DFT results

| Compound | Case | Functional | Remark | Result |
|---|---|---|---|---|
| Sc atom adsorbed on the mixed Sc–Si termination of CrB-type ScSi(001) | ideal truncation of the bulk crystal | RPBE | not checked against measurements; uses lower magnetic states in which it wasn't relaxed | ΔE$_f$^eff vs. stoichiometric bulk at 300 °C 1.39 eV |
| AlCl3 adsorbed on GaN(10-10), with one F on each top Ga and one H on each top N | coverage 1.01 per nm², reacted: split into AlFCl2 (with F from the surface, on F) and Cl (on Ga), 1 Al-Cl bond opened | rev-vdW-DF2//r2SCAN+rVV10 | not checked against measurements; counts from the monomer, though the vapour can be largely dimers; other products may be lower | reactive chemisorption energy, gas-phase reference (negative = exothermic) -2.06 eV |